## InGaZnO₄ in a low-density amorphous state at 5.53 g/cm³, O atom (bonded to 1 In, 1 Ga and 1 Zn; 3.63 Å from the defect) at an O vacancy holding one H (charge -1; as H on metal; the missing O was bonded to 1 In, 1 Ga and 2 Zn; nearest metals Zn at 1.9 Å, Ga at 1.9 Å, In at 2.3 Å, Zn at 2.4 Å and Ga at 3.5 Å)
r2SCAN results
remark: not checked against measurements; a learned potential made the glass; it may ionize in a larger cell; metals trap two of the electrons, and in HSE06 such forms are almost never as stable as charge +1; without the cell's charged background, about 0.2 eV higher per unit of positive charge; with the core hole its sign may differ
initial-state O 1s core-level binding energy shift relative to the O average in the defect-free film: -0.36 eV
defect-induced initial-state shift in the O 1s binding energy of the same atom: -0.12 eV